{"formula": "NbRuP", "sg": "Pnma", "case": "(100) surface, ending in Nb over Ru", "xc": "r2SCAN", "tensile surface stress averaged over directions [N/m]": -0.4}
{"formula": "AgF", "sg": "Pm-3m", "case": "(100) surface, ending in half a plane of F over Ag", "xc": "r2SCAN", "tensile surface stress averaged over directions [N/m]": -0.1}
{"formula": "Ni1 Si3 Y1 (010) surface", "sg": "#65", "case": "terminated by 2 Si, with Ni beneath", "xc": "r2SCAN", "tensile surface stress averaged over directions [N/m]": 3.0}
{"formula": "Ba1 Bi2 Pd2 (100) surface", "sg": "#11", "case": "Bi-terminated, with BaPdBi beneath", "xc": "r²SCAN+rVV10", "tensile surface stress averaged over directions [N/m]": 1.3}
{"formula": "euclase (BeAlSiO₄(OH))", "case": "(010) face, BeOH-terminated, with O beneath", "xc": "r2SCAN", "tensile surface stress averaged over directions [N/m]": -1.1}
{"formula": "Ni3 S4 (111) surface", "sg": "#227", "case": "terminated by a half layer of Ni, with S beneath", "xc": "r2SCAN", "tensile surface stress averaged over directions [N/m]": -0.8}
{"formula": "Ag1 Se2 Y1 (100) surface", "sg": "#113", "case": "Se-terminated, with YAg beneath", "xc": "r2SCAN", "tensile surface stress averaged over directions [N/m]": 0.7}
{"formula": "SnTa2O6", "sg": "C2/c", "case": "(001) surface, ending in O over O and O", "xc": "r2SCAN", "tensile surface stress averaged over directions [N/m]": 0.0}
{"formula": "Eu2In", "sg": "Pnma", "case": "(101) surface, ending in In over Eu and 2 Eu", "xc": "r2SCAN", "tensile surface stress averaged over directions [N/m]": 0.2}
{"formula": "La2 O1 Sc2 Sn2 (103) surface", "sg": "#139", "case": "terminated by a half layer of ScO, with Sn beneath", "xc": "r2SCAN", "tensile surface stress averaged over directions [N/m]": 0.6}
{"formula": "hexagonal antiperovskite LiBa₃N (112̄0) surface", "case": "Ba-terminated, with LiBaN beneath", "xc": "r²SCAN+rVV10", "tensile surface stress averaged over directions [N/m]": 0.1}
{"formula": "CrVO4-type InPO₄ (010) surface", "case": "terminated by a half layer of In, with 2 O beneath", "xc": "r2SCAN", "tensile surface stress averaged over directions [N/m]": 0.1}
{"formula": "As1 Au1 Eu1 (101̄2) surface", "sg": "#194", "case": "AuAs-terminated, with 2 Eu beneath", "xc": "r2SCAN", "tensile surface stress averaged over directions [N/m]": 0.6}
{"formula": "Ce1 Sn3 (100) surface", "sg": "#221", "case": "terminated by a half layer of CeSn, with 2 Sn beneath", "xc": "r2SCAN", "tensile surface stress averaged over directions [N/m]": 0.8}
{"formula": "Ge4 S1 Se3 (010) surface", "sg": "#31", "case": "Ge₂Se₂-terminated, with Ge₂SeS beneath", "xc": "r2SCAN", "tensile surface stress averaged over directions [N/m]": 0.4}
{"formula": "B4 Ir5 Sr2 (001) surface", "sg": "#69", "case": "terminated by a half layer of Ir, with Sr beneath", "xc": "r2SCAN", "tensile surface stress averaged over directions [N/m]": 1.3}
{"formula": "cubic Laves phase HfCr₂ (100) surface", "case": "terminated by a half layer of Cr, with Hf beneath", "xc": "r2SCAN", "tensile surface stress averaged over directions [N/m]": -0.2}
{"formula": "Fe1 O6 Sr2 U1 (001) surface", "sg": "#14", "case": "terminated by a half layer of Sr₂O₂, with 2 O beneath", "xc": "r²SCAN+U", "tensile surface stress averaged over directions [N/m]": 1.3}
{"formula": "YFe4Al8", "sg": "I4/mmm", "case": "(110) surface, ending in half a plane of Fe over 2 Al", "xc": "r2SCAN", "tensile surface stress averaged over directions [N/m]": 0.7}
{"formula": "Ag1 Cd1 In1 S3 (010) surface", "sg": "#8", "case": "Ag1 Cd1 In1 S3-terminated, with Ag1 Cd1 In1 S3 beneath", "xc": "r²SCAN+rVV10", "tensile surface stress averaged over directions [N/m]": 0.4}
{"formula": "antifluorite Be₂C (110) surface", "case": "terminated by a half layer of Be₂C, with Be₂C beneath", "xc": "r2SCAN", "tensile surface stress averaged over directions [N/m]": 1.9}
{"formula": "Y3Au2", "sg": "P4/mbm", "case": "(100) surface, ending in half a plane of Y over Au", "xc": "r2SCAN", "tensile surface stress averaged over directions [N/m]": 0.4}
{"formula": "Ag5 O4 P1 Se1 (101) surface", "sg": "#129", "case": "terminated by 2 O, with O beneath", "xc": "r2SCAN", "tensile surface stress averaged over directions [N/m]": 0.4}
{"formula": "Cs1 Nd1 Te2 (0001) surface", "sg": "#166", "case": "terminated by a half layer of Cs, with Te beneath", "xc": "r²SCAN+rVV10", "tensile surface stress averaged over directions [N/m]": 0.0}
{"formula": "Ta5Mn", "sg": "P4/mmm", "case": "(001) surface, ending in half a plane of Mn over Ta", "xc": "r2SCAN", "tensile surface stress averaged over directions [N/m]": 0.3}
{"formula": "Nb5Mn3", "sg": "P4/mmm", "case": "(110) surface, ending in Nb5Mn3 over Nb5Mn3", "xc": "r2SCAN", "tensile surface stress averaged over directions [N/m]": 3.8}
{"formula": "Li2CeP2", "sg": "P-3m1", "case": "(10-12) surface, ending in P over Li", "xc": "r2SCAN", "tensile surface stress averaged over directions [N/m]": 0.3}
{"formula": "spinel MnFe₂O₄ (100) surface", "case": "terminated by a half layer of Mn, with 2 O beneath", "xc": "r²SCAN+U", "tensile surface stress averaged over directions [N/m]": 1.1}
{"formula": "F7 Pa1 Rb2 (101̄) surface", "sg": "#15", "case": "F-terminated, with Rb beneath", "xc": "r2SCAN", "tensile surface stress averaged over directions [N/m]": 0.1}
{"formula": "La(H2PO2)3", "sg": "P-1", "case": "(010) surface, ending in HO over H", "xc": "r2SCAN", "tensile surface stress averaged over directions [N/m]": 0.0}
{"formula": "Ca1 Ge2 Ru2 (101) surface", "sg": "#139", "case": "Ge-terminated, with Ru beneath", "xc": "r2SCAN", "tensile surface stress averaged over directions [N/m]": 0.1}
{"formula": "C1 N2 Zr3 (101̄2) surface", "sg": "#164", "case": "C1 N2 Zr3-terminated, with C1 N2 Zr3 beneath", "xc": "r2SCAN", "tensile surface stress averaged over directions [N/m]": 3.2}